sodium adatom on a free-standing trigonal-prismatic (2H) MoS2 monolayer by r2SCAN+rVV10 → favoured charge state q for EF in the middle of the gap 1 e
C_S in free-standing monolayer Janus 2H-MoSSe by dielectric-dependent range-separated hybrid r2SCAN → favoured charge state q for EF in the middle of the gap 0.00 e, highest accessible stable charge state q 1 e, minimum stable charge state -1 e